First-principles data

formula  symmetry  theory  result
La2Ir3CuGe4  P-4m2, #115  r2SCAN meta-GGA  permittivity at 633 nm (ε1) -4.1; permittivity at 633 nm (ε2) 12
Sr2Ca6Pd  Fm-3m, #225  r2SCAN meta-GGA  bulk modulus 18 GPa
V4Ir5Al  P4/mmm, #123  r2SCAN meta-GGA  volume 14 Å³/atom
RuZn15  P-6m2, #187  r2SCAN meta-GGA  unscreened plasma energy of free electrons 5.21 eV; lowest plasmon 13.91 eV; sunlight absorbed by an opaque piece 30 %; daylight through a 10 nm film 12 %; width of hyperbolic range 0.00 eV; mean interband ε2 from 800 to 2500 nm 53